ordered HfSe₀.₅Te₁.₅ [P3m1] by r²SCAN -> D(E) averaged from about 0.4 eV below to about 0.4 eV above E_F 0.210 states/eV per atom
titanium (Ti) [Cmmm], biaxially strained by +3% in the (101̄0) plane by r2SCAN+D3(BJ) -> D(E) averaged from about 0.4 eV below to about 0.4 eV above E_F 1.020 states/eV per atom